DFT results

Compound & Symmetry & System & Theory & Distance from the Bi atom to its nearest neighbour, Se (charge +3) [Å] & Displacement of the Bi atom from the lattice site (charge +3) [Å] & Distance from the Bi atom to its nearest neighbour, Ge (charge +1) [Å] & Displacement of the Bi atom from the lattice site (charge +1) [Å] & Distance from the Bi atom to its nearest neighbour, Ge (charge 0) [Å] & Displacement of the Bi atom from the lattice site (charge 0) [Å] \\
\hline
cristobalite-like GeSe2 & I-42d & Bi on Se's site & DD-RSH-CAM & 2.82 & 1.87 & 2.77 & 1.01 & 2.70 & 0.58 \\